With LDA, we obtain for berlinite AlPO4 [P3121] (+1% biaxial strain in the (0001) plane) an electron effective mass of 0.52 m_e.

Calculations on magnesium zirconate (MgZrO₃) [Cm, No. 8] (-1.2% (001) biaxial strain) with GLLB-SC (remark: doubtful) yield an electron effective mass of 1.68 m_e.

With PBE, we obtain for Li₂HgSi₂O₆ [R-3, No. 148] an electron effective mass of 0.42 m_e.

With r2SCAN, we obtain for CsGeI₂Br [Pmmm, No. 47] (+1% (001) biaxial strain) an electron effective mass of 0.21 m_e.